Al3CuIr2Hf3(10-10) slab (No. 189), 6.2 Å film / r2SCAN (remark: doubtful) / density of states N(E) averaged over approximately E_F ± 0.2 eV 0.631 states/eV per atom
Zr3C2N (No. 164) / PBEsol / density of states N(E) averaged over approximately E_F ± 0.2 eV 0.181 states/eV per atom / Hill shear modulus 183.4 GPa / Hill-averaged Young's modulus 440.7 GPa / elastic stiffness constant C11 487.4 GPa / elastic stiffness constant C12 123.0 GPa / elastic stiffness constant C13 131.3 GPa
AuBa2O4(001) slab (No. 139), 12.9 Å film / HSE06 / density of states N(E) averaged over approximately E_F ± 0.2 eV 0.048 states/eV per atom
Sr2N2F (No. 15) / r2SCAN / density of states N(E) averaged over approximately E_F ± 0.2 eV 0.311 states/eV per atom